First-principles data

Compound	System	Functional	Result
Pnma SnSe(100) on I-42d CuAlTe2(110)	-	r2SCAN+rVV10	separation work 0.28 J/m2; minimum atom–atom distance between film and substrate 2.46 Å; dipole potential step across the interface -0.74 eV
germanium incorporated on aluminum, gallium or indium sites at the interface between In0.5Al0.5P and the In0.5Ga0.5P(001) substrate	1.55×10¹⁴ cm⁻²	r2SCAN	energy for Ga-site substitution in the In0.5Ga0.5P interior with respect to the main interfacial site 0.03 eV; energy for In-site substitution in the In0.5Ga0.5P interior with respect to the main interfacial site -0.01 eV; E(In site, 8th atomic layer of In0.5Ga0.5P) − E(main interface site) -0.01 eV; energy on the Ga site in the fourth atomic layer of In0.5Ga0.5P relative to the main interface site 0.05 eV; E_rel (Ga site, In0.5Ga0.5P atomic layer 2, main interface site = 0) 0.05 eV; E_rel (In site, In0.5Ga0.5P atomic layer 2, main interface site = 0) 0.00 eV